Computed values

| compound | system | functional | remark | result |
|---|---|---|---|---|
| surface reaction CH₃CH₂I_ads → C₂H₅_ads + I_ads on Ru(0001) with 9.8 × 10¹⁴ cm⁻² of preadsorbed O | 1.02 nm² cell | rev-vdW-DF2 | this method missed its lab check on clean surfaces' barriers; the layer rearranges into a higher form than its reference, and a lower one may exist; a structure isn't fully relaxed | reverse activation barrier from the separately adsorbed products 1.30 eV |
| the reaction SiH2I2* → SiH2I* + I* on Si-terminated NbSi2(10-12) precovered with 7.8 CH3O per nm² | 1.53 nm² cell | RPBE//rev-vdW-DF2 | the surface itself rearranges; the layer rearranges into a higher form than its reference, and a lower one may exist; an adsorbed state may be short-lived; the saddle has no imaginary mode on a rigid slab | reverse activation barrier from the separately adsorbed products 2.68 eV |
| HCOOH* → HCO* + OH* on the Ir(111) surface with 1.2 (EtCp) nm⁻² preadsorbed | 1.61 nm² cell | RPBE//rev-vdW-DF2 | - | reverse activation barrier from the separately adsorbed products 0.27 eV |
| SiH₄* dissociation into SiH₃* and H* on the Si-terminated (112) surface of tetragonal WSi₂ with 14.5 preadsorbed O atoms per nm² | 1.24 nm² cell | rev-vdW-DF2 | this method missed its lab check on clean surfaces' barriers; the surface itself rearranges; the layer rearranges into a lower form than its reference; the layer has a lower arrangement that the search missed; the barrier may be too high, as the path starts above the reactants' lowest state; the layer rearranges into a higher form than its reference, and a lower one may exist; may include a further rebuilding of the surface | reverse activation barrier from the separately adsorbed products 2.23 eV |
| reaction CO* → C* + O* on Ru/Si-terminated CsCl-type RuSi(110) precovered with 14.4 Si per nm² | 0.97 nm² cell | rev-vdW-DF2 | this method missed its lab check on clean surfaces' barriers; the surface itself rearranges | reverse activation barrier from the separately adsorbed products 3.17 eV; energy of the transition state relative to the gas-phase reactant 0.55 eV; energy of the transition state less that on the clean surface, both relative to the gas -0.50 eV |
| dissociation of adsorbed CH₃CH₂I into adsorbed C₂H₅ and I on N(CH₃)₂-precovered Mo(110) (4.5 N(CH₃)₂ per nm²) | 1.12 nm² cell | optB88-vdW//rev-vdW-DF2 | the same calculation in rev-vdW-DF2 missed its lab check on clean surfaces' barriers; the layer rearranges into a higher form than its reference, and a lower one may exist; the barrier may be too low, as DFT didn't follow the whole path | reverse activation barrier from the separately adsorbed products 1.61 eV |
| SiH₃CH₃* → SiH₂CH₃* + H* step on Si-terminated Mo₃Si(110) at a PF₃ precoverage of 3.7 nm⁻² | 1.35 nm² cell | RPBE//rev-vdW-DF2 | the layer rearranges into a higher form than its reference, and a lower one may exist; the saddle has no imaginary mode on a rigid slab | reverse activation barrier from the separately adsorbed products 0.12 eV |
| H loss from SiH₂I₂* to give SiHI₂* and H* on the Si-terminated (111) facet of CoSi₂ already carrying 6.3 I adatoms per nm² | 1.12 nm² cell | optB88-vdW//rev-vdW-DF2 | the same calculation in rev-vdW-DF2 missed its lab check on clean surfaces' barriers; the layer rearranges into a lower form than its reference; the layer has a lower arrangement that the search missed | reverse activation barrier from the separately adsorbed products 0.93 eV |
| H loss from Si₂H₆* to give SiH₃SiH₂* and H* on the Si-terminated (111) facet of NiSi₂ already carrying 15.6 Ni adatoms per nm² | 1.15 nm² cell | rev-vdW-DF2 | this method missed its lab check on clean surfaces' barriers; the surface itself rearranges | reverse activation barrier from the separately adsorbed products 0.33 eV; energy of the transition state relative to the gas-phase reactant -2.15 eV |
| SiHCl₃* → SiHCl₂* + Cl* on Co/Si-terminated CoSi(100) with 3.4 preadsorbed CO per nm² | 1.17 nm² cell | rev-vdW-DF2 | this method missed its lab check on clean surfaces' barriers; only an estimate, as no saddle converged | reverse activation barrier from the separately adsorbed products 0.72 eV; energy of the transition state relative to the gas-phase reactant -1.18 eV |
| splitting of surface-bound CH₃CH₂I into surface-bound C₂H₅ and I on the rhodium (111) surface already carrying 1.9 cyclopentadienyl ligands per square nanometer | 1.57 nm² cell | RPBE//rev-vdW-DF2 | - | reverse activation barrier from the separately adsorbed products 1.81 eV |